First-principles data

Zn2La3Si (No. 65) by GGA-PBEsol → lowest zone-centre optic mode frequency (negative when imaginary) 24.68 1/cm, electron-phonon interaction constant lambda 0.789, average distance an electron travels between collisions at 300 K 2.321 nm
NbVCN (No. 166) by GGA-PBEsol → lowest zone-centre optic mode frequency (negative when imaginary) 116.1 1/cm, phonon-limited in-plane resistivity ρab at 300 K 39.49 μΩ cm, phonon-induced electrical resistivity in the c direction at 300 K 64.89 μΩ cm, electron-phonon interaction constant lambda 0.979, average distance an electron travels between collisions at 300 K 2.245 nm